Task: estimate the HSE06 result for a (100)-oriented In<sub>5</sub>Ti<sub>2</sub>Zr surface (space group I4/mmm) (film 6.4 angstroms in thickness).
Answer: D(E) averaged from about 0.2 eV below to about 0.2 eV above E<sub>F</sub> 0.700 states/eV per atom

Q: What does r2SCAN+SOC give for the (010) surface of CaIrGaSn (space group Cmc21) (10.5 Å film) (remark: doubtful)?
A: The D(E) averaged from about 0.2 eV below to about 0.2 eV above E<sub>F</sub> is 0.495 states/eV per atom.